First-principles data

Q: What does r²SCAN give for C<sub>N</sub> in MoNa<sub>5</sub>NO<sub>4</sub> (No. 63) (site fraction 1/4)?
A: The energy of substitution is 3.77 eV.